DFT results

AgInS4Zn2 in I-42m; r2SCAN+rVV10; net magnetization: 0.00 μB/atom
Si4Y5 in Cmce; r²SCAN (remark: the magnetic order is undecided); net magnetization: 0.06 μB/atom
GeTaY in P4/nmm; LDA; net magnetization: 0.11 μB/atom
Al4Y3 in Immm; r²SCAN (remark: the magnetic order is undecided); net magnetization: 0.14 μB/atom
D022 ZrAl3 in I4/mmm; r²SCAN; net magnetization: 0.00 μB/atom
GaInTe in P3m1; r²SCAN; net magnetization: 0.00 μB/atom
HgMg2Te3 in Cmc21; r²SCAN; net magnetization: 0.00 μB/atom
GeTi3 in I-4; r²SCAN (remark: the magnetic order is undecided); net magnetization: 0.00 μB/atom
O2SrZn in Pnma; r2SCAN+rVV10; net magnetization: 0.00 μB/atom
DyCuSi in P63/mmc; r²SCAN (remark: 4f moments left out); net magnetization: 0.00 μB/atom
Ca7FeO48Ru16 in P-31m; r²SCAN (remark: the magnetic order is undecided); net magnetization: 0.06 μB/atom
anti-CdI2-type OTi2; r²SCAN; net magnetization: 0.00 μB/atom
AsCu3S3Se in Cm; HSE06; net magnetization: 0.00 μB/atom
CuGa15Si16O48 in Cm; r²SCAN; net magnetization: 0.03 μB/atom
GaInTe4Tl2 in I-42m; r2SCAN+rVV10; net magnetization: 0.00 μB/atom
I2La2Te in R-3m; r2SCAN+rVV10; net magnetization: 0.00 μB/atom
Ag3AsSe4 in Pmn21; HSE06; net magnetization: 0.00 μB/atom
O48Sr24TeW7 in P-1; r2SCANh; net magnetization: 0.00 μB/atom
SrGa2Te2Se2 in Fddd; HSE06; net magnetization: 0.00 μB/atom
ScRu2Si in Fm-3m; r²SCAN; net magnetization: 0.00 μB/atom
BaBi3Ca in Imm2; r2SCAN+rVV10; net magnetization: 0.00 μB/atom
YScS2 in R-3m; r²SCAN; net magnetization: 0.00 μB/atom
In2Se in P-3m1; r2SCAN+rVV10; net magnetization: 0.00 μB/atom
β-Mn-type Al2CMo3; r2SCAN+rVV10; net magnetization: 0.00 μB/atom